Computed values

DFT (PBEsol) gives an Ag_Pt center in Cr3Si-type Mo₃Pt (1 in 8) a DOS within ~0.4 eV of EF of 0.953 states/eV per atom.
r2SCAN+rVV10 predicts that Co3 Cu1 Pt4 (P4/mmm) has a total magnetic moment per atom of 1.0 μ_B/atom.
SCAN predicts that Ge2 Hf1 O8 Ti1 (Imm2) has a cell volume per atom of 10 A^3/atom.
optPBE-vdW predicts that a neutral Asᵢ center in As1 Ga4 N2 P1 (Cm) (32-atom cell, from the pure elements) (remark: doubtful: it includes the strain energy of another functional's geometry) has an E_form of 3.4 eV.
MACE-MPA-0 (machine-learned potential) predicts that V5Au (Cmmm) has a lowest ω_opt(Γ) (< 0 if imaginary) of 92.88 cm^-1.
r2SCAN+SOC predicts that CoPdGe2Si2 (R3m) has a DOS within ~0.4 eV of EF of 0.241 states/eV per atom.
DFT (PBEsol) predicts that a neutral V_Si center (4-fold site) in Cu1 Si3 Sr1 (I4mm) (25-atom cell) has a DOS within ~0.4 eV of EF of 0.283 states/eV per atom.
r2SCAN meta-GGA predicts that ScAgGe (P-62m) has an enthalpy of formation of -0.6 eV/atom.
rev-vdW-DF2 gives an Ag_Hf center in Hf1 Ni2 Si2 (I4/mmm) (1 in 5) a DOS within ~0.4 eV of EF of 0.537 states/eV per atom.
r2SCAN-L gives a film, in (110) orientation, of Cu1 Sc1 Se2 (about 11 Å thick (on the ordered crystal's own axes)) an ionization energy of 5.2 eV.
r2SCAN+SOC predicts that tantalum hemicarbide (P3̄1m) has a DOS within ~0.2 eV of EF of 0.304 states/eV per atom.
DFT (PBEsol) predicts that Cs2 F4 In1 K1 (Cm) has a cell volume per atom of 24 A^3/atom.
PET-MAD-S 1.6 (machine-learned potential) predicts that CsSnSb (C2/m) (remark: without LO-TO splitting) has a highest phonon wavenumber at q = 0 (without LO–TO splitting) of 155 cm^-1.
PET-MAD-S 1.6 (machine-learned potential) predicts that HfIr3 (Pm-3m) has a VRH shear modulus G of 180.0 GPa, an aggregate Young's modulus Y (VRH) of 435.6 GPa, an elastic stiffness constant C11 of 428.5 GPa, an elastic stiffness constant C12 of 161.8 GPa, an elastic stiffness constant C44 of 220.0 GPa and a Hill-averaged Poisson ratio of 0.210.
TM predicts that the (10-11) surface of CaSnO3 (R-3) (13.6 Å film) (remark: doubtful: it includes the strain energy of another functional's geometry) has an E_surf of 1.5 J/m2.
r2SCAN meta-GGA predicts that a Cr_Mn center in Ba1 Mn1 Ni1 P2 (I4̄m2) (1 in 5) has a unit-cell parameter a of 3.784 Å, a c-axis length of 12.70 Å, an average of the 4 shortest interatomic distances from the doping site of 2.247 Å and a relative change in volume per atom of 0.609 %.